Simulation summary

| Crystal | Space group | Method | Remark | E(lowest non-FM order) − E(FM) [meV per magnetic atom] |
|---|---|---|---|---|
| barium cuprate | P4₂/mmc | r2SCAN+U | - | -100 |
| Ca₂La₂Mn₂O₉ | P321 | HSE06 | the magnetic order is undecided | -3 |
| Mg₁₁Mo₁₂O₄₈ | C2/m | r2SCAN+U | - | -1 |
| Ti₁₁IrO₂₄ | C2 | r2SCAN+U | the magnetic order is undecided | 0.0 |
| BaAg₂₃CdNi₇F₄₈ | P1̄ | r2SCAN+U | - | -53 |
| PbGd8O13 | P21/m | r2SCAN | the magnetic order is undecided | -4 |